The reaction Mo(NtBu)2(NMe2)2 → Mo(NtBu)(NMe2)2* + NtBu* (Mo(NtBu)2(NMe2)2 = bis(tert-butylimido)bis(dimethylamido)molybdenum) at a full inhibitor layer of aniline (bound by aniline → C6H6N* + ½ H2; 2.7 per nm²), less one molecule per cell, on clean (110) facet of W (1.48 nm² cell, gas at 10 Pa) was studied in transition-state theory on optB88-vdW//r²SCAN+rVV10 (remark: not checked against measurements; from a constrained structure, not a true saddle; with estimated vibrations), where its log10 of net reaction events per site per second at 150 °C, disregarding competing reactions equals -19.8, its log10 of net reaction events per site per second at 250 °C, disregarding competing reactions equals -17.3 and its log10 of net reaction events per site per second at 350 °C, disregarding competing reactions equals -15.5.
Within transition-state theory on HSE06-D3(BJ)//r²SCAN+rVV10, the reaction CCTBA → Co2(CO)5(C6H10)* + CO (CCTBA = dicobalt hexacarbonyl tert-butylacetylene) on amorphous SiO$_2$ with 4.1×10¹⁴ OH/cm² (1.45 nm² cell, gas at 10 Pa) (remark: r2SCAN+rVV10 missed its lab check on sticking probabilities; an approximate top, which may be no true saddle; an unconfirmed saddle; its electronic state is in doubt; one patch of a glass that a learned potential made; the saddle may be that of another motion; the slab has a lower form; with estimated vibrations) is found to have a log10 of net reaction events per site per second at 150 °C, disregarding competing reactions of -5.5, a log10 of net reaction events per site per second at 250 °C, disregarding competing reactions of -4.6, a log10 of net reaction events per site per second at 350 °C, disregarding competing reactions of -3.9 and a log10 of net reaction events per site per second at 450 °C, disregarding competing reactions of -3.4.
Within transition-state theory on ωB97M-V//r²SCAN+rVV10, the reaction [C4H9S]* + ZrCl4 → Cl* + [C4H9S]ZrCl3 at a full inhibitor layer of butanethiol (bound by BuSH + OH* → C4H9S* + H2O; 3.3 per nm²) on amorphous HfO$_2$ with 6.7×10¹⁴ OH/cm² (1.19 nm² cell, gas at 10 Pa) (remark: not checked against measurements; in the adsorbed product the ligand only bridges to the surface; no saddle was found; one patch of a glass that a learned potential made; the products lie above the transition state; with estimated vibrations) is found to have a log10 of net reaction events per site per second at 150 °C, disregarding competing reactions of -3.7, a log10 of net reaction events per site per second at 250 °C, disregarding competing reactions of 1.1 and a log10 of net reaction events per site per second at 350 °C, disregarding competing reactions of 3.4.
Within transition-state theory on optB88-vdW//r²SCAN+rVV10, the reaction [C4H9S]* + InMe3 → Me* + [C4H9S]InMe2 (InMe3 = trimethylindium) at a full inhibitor layer of butanethiol (bound by BuSH → C4H9S* + ½ H2; 5.6 per nm²) on pristine TiN(100) (1.78 nm² cell, gas at 10 Pa) (remark: not checked against measurements; from a constrained structure, not a true saddle; in the adsorbed product the ligand only bridges to the surface; its electronic state is in doubt; other bonds change too; the constraint may raise the top; the reference layer relaxed to a lower form; with estimated vibrations) is found to have a log10 of net reaction events per site per second at 150 °C, disregarding competing reactions of -21.2, a log10 of net reaction events per site per second at 250 °C, disregarding competing reactions of -17.4 and a log10 of net reaction events per site per second at 350 °C, disregarding competing reactions of -14.8.
Within transition-state theory on rev-vdW-DF2//r²SCAN+rVV10, the reaction C4H10O3P* → C4H9* + HO3P* at a full inhibitor layer of butylphosphonic acid (bound by BuPO3H2 → PC4H10O3* + ½ H2; 5.4 per nm²) on clean (111) facet of Cu (1.48 nm² cell) (remark: r2SCAN+rVV10 missed its lab check on layers' densities and losses; a higher saddle may lie on the way; a surface atom is also pulled from its site; faster ways of decomposing weren't searched; other bonds change too; the product can fall back, so it assumes a further step that takes 1 s; the products may lie far above their lowest places; with estimated vibrations) is found to have a log10 of net reaction events per site per second at 150 °C, disregarding competing reactions of -29.6 and a log10 of net reaction events per site per second at 250 °C, disregarding competing reactions of -24.0.
Within transition-state theory on r²SCAN+rVV10, the reaction HfCp(NMe2)3 → Hf(C5H5)(NMe2)2* + NMe2* (HfCp(NMe2)3 = (cyclopentadienyl)tris(dimethylamido)hafnium) at a full inhibitor layer of butyl(dimethylamino)dimethylsilane (bound by SiMe2(nBu)(NMe2) → SiC8H20N* + ½ H2; 1.9 per nm²) on clean (0001) facet of Ru (1.57 nm² cell, gas at 10 Pa) (remark: not checked against measurements; a product has no bond to the surface, and might desorb; other bonds change too; the inhibitors move aside, over an unknown barrier; the product can fall back, so it assumes a further step that takes 1 s; with estimated vibrations) is found to have a log10 of net reaction events per site per second at 150 °C, disregarding competing reactions of -29.2, a log10 of net reaction events per site per second at 250 °C, disregarding competing reactions of -26.0 and a log10 of net reaction events per site per second at 350 °C, disregarding competing reactions of -25.0.